At the GGA-PBEsol level, Ga2AlP3 in Cm (at 4 GPa) (remark: doubtful) shows an electron band mass of 0.28 m_0.

At the GGA-PBEsol level, Na4TeO5 in I4 ((110) biaxial strain, ε = -0.5%) shows an electron band mass of 0.47 m_0.

According to HSE06+D3, C16H8N2 in P-1 has an electron band mass of 2.15 m_0.

At the HSE level, Sn2Zn5S7 in R3m (remark: doubtful: the gap is so narrow that the bands may be inverted) shows an electron band mass of 0.88 m_0.